potassium metaarsenate (P-1) | HSE06 | calculated energy gap 5.34 eV
Re<sub>5</sub>Ge<sub>3</sub> (I4/mcm) | r²SCAN | calculated energy gap 0.00 eV
MoCrAl3Si (C2) | r²SCAN | calculated energy gap 0.00 eV
tin disulfide (I-42d) | HSE06 | calculated energy gap 2.79 eV [measured: SnS2 (P-3m1): band gap = 2.17 eV]
Cs<sub>2</sub>MgSe<sub>2</sub> (Ibam) | HSE06 | calculated energy gap 3.32 eV
Ca<sub>3</sub>Mg<sub>3</sub>TlIn<sub>2</sub>Si<sub>3</sub>SbAs<sub>2</sub> (P31m) | HSE06 | calculated energy gap 0.64 eV
CaAlSnN3 (R3m) | HSE06 | calculated energy gap 3.46 eV
1T-titanium disulfide | HSE06 | calculated energy gap 0.62 eV [measured: band gap = 0.3 eV (CdI2 type, single crystal)]